Calculated properties

## WMnRu2 (Fm-3m, #225), tungsten-site hafnium, site fraction 1/8
PET-OMat-S (machine-learned potential) results
substitutional energy: -1.42 eV

## ZnSc2SnN4 (Pm, #6)
LDA results
conduction-band effective mass: 0.20 m_0

## (100) BeHgZnS3 surface (Imm2, #44), film thickness 7.4 Å
r2SCAN results
E_vac − E_VBM: 5.69 eV

## MgTi3Co4 (R-3m, #166)
r2SCAN results
remark: doubtful
a-axis lattice constant: 4.212 angstrom
c: 20.66 angstrom